crystal & symmetry & theory & result \\
\hline
TiRhCoIn & I-4m2 & HSE06 & theoretical band gap 0.0 eV \\
LiSbO3 & R-3c & PBEsol & hole mass (harmonic mean over directions) 2.365 m_e \\